LDA (VWN) gives MgCo2AsP (Fmm2) a computed E_gap of 0.00 eV. HSEsol gives Hg2SiS4 (I-42m) a computed E_gap of 1.99 eV. r2SCAN gives the (101) surface of YScAs (P4/nmm) (7.2 Å film) a computed E_gap of 0.00 eV. HISS gives an In2GaAlSe6(0 0 1) slab (C2/c) (t_film = 5.3 Å) a computed E_gap of 2.78 eV. LDA gives Na2Li2PtO4 (Cm) (remark: doubtful: a missing or small moment may come from starting with too little spin, or none) a computed E_gap of 0.00 eV. HSE06 predicts that TiPd (P21/m) has a computed E_gap of 0.00 eV. rVV10 predicts that ScSbS3 (P2_1/m) has a computed E_gap of 0.82 eV. OFR2 predicts that NbMo2C3 (P-62c) has a computed E_gap of 0.00 eV.